Formula  Symmetry  Method  Result
Sc$_{3}$Si$_{2}$  P4/mbm  r2SCAN+rVV10  G-modulus 69 GPa; tensile modulus 167 GPa
Mn$_{3}$Ir$_{5}$  Cmmm  Meep, on r2SCAN  wire-grid PER at 365 nm 37.2 dB; TM transmittance of the wire-grid polarizer at 365 nm 72 %